LiLa₂FeO₆ (space group R-3), Ga dopant on a Fe site, 1 in every 4 substituted by DFT-PBEsol (remark: not the ground state; doubtful) => substitution energy 2.1 eV
W₂Ti₃V₃Si₈ (space group Pmm2), Mo dopant on a W site (next to 6 Si, 2 Ti and 4 W), 1 in every 4 substituted by PET-OMat-S (machine-learned potential) => substitution energy -0.4 eV
AgTaS3 (space group Cmcm), Mg substituting for Ag, 1 in 6 by r2SCAN-L (remark: doubtful: it includes the strain energy of another functional's geometry) => substitution energy -1.5 eV
BeHg₅Te₆ (space group Cm), Au dopant on a Hg site (site 1 of 3), 1 in every 15 substituted by DFT-HSE06 => substitution energy 0.9 eV